First-principles data

At the DFT (PBEsol) level, In1 Sn1 in P4/mmm shows a lowest ω_opt(Γ) (< 0 if imaginary) of 34.10 1/cm.

According to r2SCAN meta-GGA, F6 Ni1 Zr1 in Fm-3m (-0.75% biaxial strain in the (001) plane) has a total magnetic moment per atom of 0.25 μB per atom.

According to r2SCAN+rVV10, Al2 Cu1 Zr2 in P4/mbm has a near-Fermi-level density of states (DOS, window half-width ≈ 0.2 eV) of 0.442 states/eV per atom.

According to LDA+U, Au1 C1 N1 O1 in Cmcm has a calculated Eg (direct) of 1.567 eV.

According to MACE-MPA-0+D3(BJ) (machine-learned potential), As1 Ca2 K2 P1 in P4mm (remark: without LO-TO splitting) has a top zone-centre optical mode of 247 1/cm.

At the r2SCAN meta-GGA level, Ti2NbB2 in P4/mbm (on the lattice of Ti2VB2) shows a ρph(300 K) in the ab plane of 39.06 micro-ohm cm, a c-axis ρe-ph at 300 K of 17.58 micro-ohm cm, an e-ph coupling constant of 0.659 and an electron mean free path λ (300 K) of 3.472 nm.

According to HSE06 hybrid DFT, Cs1 P1 S1 Se2 in Immm (+1.6% uniaxial strain along [100], other dimensions held) has a lowest ω_opt(Γ) (< 0 if imaginary) of 28.97 1/cm.

According to Stillinger-Weber (force field), Cd3 Hg2 S2 Te3 in Imm2 has a shear modulus (VRH average) of 21.13 GPa, an E_Hill of 55.27 GPa, a νH of 0.308, a speed of sound (longitudinal, polycrystalline) of 3.405 km/s, a speed of sound (shear waves, polycrystal) of 1.795 km/s and an elastic Debye temperature θD of 192.3 K.

According to r2SCAN meta-GGA, In2Al2AsSb3 in P3m1 has a formation energy from the elements of -0.28 eV per atom.

According to PET-OMAD-S (machine-learned potential), Cu1 Ga2 Li1 Se4 in I-42m (+1% uniaxial strain along [100]) has a strain energy of 0.284 meV per atom and a stress along the uniaxial loading direction (positive for tension) of 0.413 GPa.

According to DFT (PBEsol), Bi3 Br1 I2 Sr6 in C2/m has a formation energy from the elements of -1.36 eV per atom.

At the BEEF-vdW level, Ti4SnGeAs2Te4 in I-42m (at 6 GPa) shows a volume per atom of 19.6 Å³/atom.

According to SevenNet-l3i5 (machine-learned potential), FePd3 in I4/mmm has a volume per atom of 14.7 Å³/atom.

At the r2SCAN meta-GGA level, Ag2 Br4 Ga1 I4 In1 in P1 shows a calculated bandgap of 2.65 eV.

According to DFT (PBEsol), Hg2 Mg1 S4 Sn1 in Cm (remark: without LO-TO splitting) has a top zone-centre optical mode of 310 1/cm.

At the r2SCAN meta-GGA level, C1 N4 Ta3 V2 in P-6m2 shows a formation energy from the elements of -1.09 eV per atom.

At the DFT-LDA level, Ge1 In2 S1 Te2 in P3m1 shows a near-Fermi-level density of states (DOS, window half-width ≈ 0.2 eV) of 0.446 states/eV per atom.

At the DFT-LDA level, Ba1 Ni1 Se3 in P6_3/mmc shows a near-Fermi-level density of states (DOS, window half-width ≈ 0.2 eV) of 0.637 states/eV per atom.

At the rVV10 level, CdI2-type silicon disulfide (+3% biaxial strain in the (0001) plane, other dimensions held) shows a strain energy of 22.26 meV per atom and a direction-averaged in-plane stress σip (positive for tension) of 5.939 GPa.

At the r2SCAN meta-GGA level, Al5 Ti3 in P4/mmm (on the lattice of Ti3Pd5) shows an average nearest-neighbor distance of 2.706 Å and an Al-site bond distance averaged over the first neighbor shell of 2.824 Å.

According to r2SCAN+D3(BJ)+SOC, Cd2 Hg1 S5 Zn2 in R3m has a me* of 0.15 m0.

At the HSE06 hybrid DFT level, Mg6 S2 Se1 Te3 in P1 shows a me* of 0.21 m0.

At the HSE06 hybrid DFT level, Ba2 Ca4 S5 Se1 in C2/m shows a calculated bandgap of 3.15 eV.

At the HSE06 hybrid DFT level, B3PAsSb in P3m1 (+0.8% uniaxial strain along [0001]) shows a calculated bandgap of 1.06 eV.

According to HSE06 hybrid DFT, In3GaS6 in R3 has a calculated bandgap of 1.39 eV.

According to DFT (PBEsol), Au1 Cu1 Si2 Y1 in I-4m2 has an electron-phonon resistivity at 300 K of 12.3 micro-ohm cm.

At the DFT (PBEsol) level, Ta4NbVC3 in P3m1 shows a shear modulus (VRH average) of 132.8 GPa, an E_Hill of 339.6 GPa, an elastic modulus C11 of 476.6 GPa, an elastic modulus C12 of 155.7 GPa, an elastic modulus C13 of 136.4 GPa and an elastic modulus C33 of 491.7 GPa.

At the mBEEF level, Cd1 Mg1 S2 Se1 Sn1 in Cm (remark: doubtful: it includes the strain energy of another functional's geometry) shows a formation energy from the elements of -0.75 eV per atom.

At the DFT (PBEsol) level, Ca2 Hf1 Sb4 V1 in P2/m (on the lattice of Ca2HfZrSb4) shows a total magnetic moment per atom of 0.20 μB per atom.

According to r2SCAN meta-GGA, Bi3 Ga3 Se5 Te1 in Cm (remark: doubtful: the gap is so narrow that the bands may be inverted) has an orientationally averaged effective hole mass (harmonic average) of 0.202 m0.

According to rVV10, I4BrCl in C2 has an orientationally averaged effective hole mass (harmonic average) of 0.678 m0 and a frequency of the highest optical mode at Γ in the computed cell of 225.5 1/cm.

According to MACE-MPA-0 (machine-learned potential), B2 Nb4 Sn1 Te1 in P-6m2 (-2.4% uniaxial strain along [11-20]) has a lowest ω_opt(Γ) (< 0 if imaginary) of 73.51 1/cm.